First-principles data

AlSb (F-43m, #216), Ge$_\text{Al}$, q = -1, off-site relaxation to a geometry resembling Ge_i + neighboring vacancy by r2SCAN → distance from Ge to Sb (the 3 nearest Sb among the neighbors of Ge and of its starting site) 2.70 Å, stretching force constant between Ge and Sb (the 3 nearest Sb among the neighbors of Ge and of its starting site) 5.0 eV/Å², distance from Ge to Al (the 3 nearest Al among the neighbors of Ge and of its starting site) 3.15 Å, stretching force constant between Ge and Al (the 3 nearest Al among the neighbors of Ge and of its starting site) 0.5 eV/Å², distance from Ge to Sb (the 4th nearest Sb among the neighbors of Ge and of its starting site) 4.11 Å, stretching force constant between Ge and Sb (the 4th nearest Sb among the neighbors of Ge and of its starting site) 0.2 eV/Å²